Calculated properties

Ga$_{Al}$ in AlBMo in C2/c (1-in-10 replacement) was studied in PET-MAD-S 1.6 (machine-learned potential), where its substitutional energy equals 0.40 eV.
N substituting for O (site 7 of 8) in MgZnO2 in P3m1 (12.5% N) was studied in DFT (LDA), where its lattice parameter along the a axis equals 3.212 Å, its lattice parameter c equals 20.58 Å, its mean distance between the dopant and its 4 nearest neighbours equals 1.980 Å and its ΔV$_{atom}$/V$_{atom}$ equals 0.224 %.
ordered Zr$_{0.25}$Hf$_{0.75}$O$_2$ in Cmmm was studied in HSE06@PBE, where its theoretical smallest direct gap equals 5.651 eV.
Within DFT-PBEsol, neutral S$_{Ag}$ in AgNa$_3$S$_2$ in Ibam (24-atom supercell) is found to have a M$_{tot}$ per cell of 0.999 Bohr magnetons and a highest spin moment of any atom of 0.252 Bohr magnetons.
Within DFT-PBEsol, Mg6SiSnGe in Imm2 is found to have a density ρ of 2.977 g/cm³, a mean nearest-neighbour distance of 2.768 Å, a lattice parameter along the a axis of 4.582 Å, a unit-cell parameter b of 6.486 Å, a lattice parameter c of 13.71 Å and a mean interatomic distance between germanium and its 8 nearest neighbouring atoms of 2.778 Å.
Within DFT-PBE, GeNiPdSi in Pmn2$_1$ is found to have a ΔE$_f$ of -0.40 eV atom⁻¹.
Within PET-OMat-S (machine-learned potential), AlAsGaSb in Cm is found to have a polycrystalline shear modulus in the Voigt-Reuss-Hill approximation of 32.14 GPa, an isotropic Young's modulus in the Voigt–Reuss–Hill (VRH) scheme of 80.36 GPa, a polycrystalline Poisson's ratio ν (Hill average) of 0.250, a H$_V$ (empirical estimate) of 4.853 GPa, a longitudinal acoustic velocity (polycrystalline average) of 4.603 km s⁻¹ and a S-wave velocity of the polycrystalline material of 2.657 km s⁻¹.
ordered Sb$_2$Se$_{1.5}$Te$_{1.5}$ in C2/m was studied in PET-OMat-S (machine-learned potential), where its polycrystalline shear modulus in the Voigt-Reuss-Hill approximation equals 9.67 GPa, its isotropic Young's modulus in the Voigt–Reuss–Hill (VRH) scheme equals 23.46 GPa, its polycrystalline Poisson's ratio ν (Hill average) equals 0.213, its longitudinal acoustic velocity (polycrystalline average) equals 2.162 km s⁻¹, its S-wave velocity of the polycrystalline material equals 1.306 km s⁻¹ and its Θ$_D$ (elastic) equals 134.8 K.
Within DFT-r2SCAN, a sheet of C in R-3m (2 layers) is found to have an IP of 4.33 eV. Experimentally, C (graphene, P6/mmm) has an ionisation energy of 4.6 eV (monolayer).
Within DFT-PBE, a (110) film of TiTaSi4 (about 8 Å thick (on the ordered crystal's own axes), with Al for the outermost Si) is found to have a vacuum work function of 4.43 eV.
The (110) surface of Al2Cu in Pmmm (4.3 Å film) was studied in MS2, where its N(E) within ~0.2 eV of E$_F$ equals 0.486 states/eV per atom.
Within HSE06@PBE, a 2D sheet of MoSeTe in R3m (3-layer stack) (remark: doubtful) is found to have an IP of 5.57 eV.